Computed values

Si(110):H, one H on each top Si atom, after substituting Br for 4.8 H per nm², removal of one surface atom as SiBr(g), 1.25 nm² cell by RPBE//r2SCAN+rVV10 (remark: not checked against measurements; an upper bound) → lowest removal energy found among the sites, with any ligands supplied by the surface 4.03 eV
initially clean Cu(110) after adsorption of 11.2 Cl atoms per nm², removal of one surface atom as CuCl2(g), 0.72 nm² cell by r2SCAN+rVV10 (remark: not checked against measurements; a rebuilt layer, which a real surface needn't reach; an upper bound) → lowest removal energy found among the sites, with any ligands supplied by the surface 1.54 eV
initially clean Al(100) after adsorption of 3.1 F atoms per nm², removal of one surface atom as AlF3(g), 1.27 nm² cell by RPBE//r2SCAN+rVV10 (remark: not checked against measurements; a rebuilt layer, which a real surface needn't reach; an upper bound) → lowest removal energy found among the sites, with any ligands supplied by the surface 1.31 eV
Si₀.₅Ge₀.₅(100)-(2×1), one H on each dimer atom, with 1.6 H nm⁻² subsequently substituted by F, removal of one surface atom as SiF(g), 1.23 nm² cell by HSE06//r2SCAN+rVV10 (remark: not checked against measurements; an upper bound; one random arrangement of the alloy) → lowest removal energy found among the sites, with any ligands supplied by the surface 5.52 eV